r2SCAN+rVV10 gives the band of the symmetric Si-F stretch of F bonded to Si (one mode per cell) on a-SiO2 with an areal F density of 4.1 atoms nm⁻² (1.5 nm² per periodic cell) (remark: not checked against measurements; one small patch, and a learned potential made the glass) an infrared intensity (per cell, field normal to the surface) of 3.2 km/mol.

DFT (PBEsol) predicts that the band of the wag of GeH2 bonded to two Si (mixed with the twist of GeH2 bonded to two Si; one mode per cell) at the reacting site before the step Cl* + H* → HCl(g) (with one atom from each of two neighbouring top atoms that aren't dimerised (SiH-Cl and GeH-H); each site atom also has an outer H) on otherwise H-covered Si(001)-2×1 (2.4 nm² cell) (remark: not checked against measurements) has an infrared intensity (per cell, field normal to the surface) of 0.0 km/mol.